r2SCAN predicts that the (001) facet of SnVTi (space group I4/mmm) (t_film = 14.3 Å) has a D(E) averaged from about 0.2 eV below to about 0.2 eV above EF of 0.626 states/eV per atom.
r2SCAN gives the (100) facet of PtRhW (space group I4mm) (t_film = 6.9 Å) a D(E) averaged from about 0.2 eV below to about 0.2 eV above EF of 0.856 states/eV per atom.
HSE06 gives the (001) facet of ZrCr2S4 (space group C2/m) (t_film = 16.2 Å) a D(E) averaged from about 0.2 eV below to about 0.2 eV above EF of 0.249 states/eV per atom, a spin polarisation near the Fermi level of 47.72 % and a largest single-site spin moment (m_max) of 3.277 Bohr magnetons.
r2SCAN gives the (110) surface of LaAu2 (space group Imma) (9.8 Å film) a D(E) averaged from about 0.2 eV below to about 0.2 eV above EF of 0.700 states/eV per atom.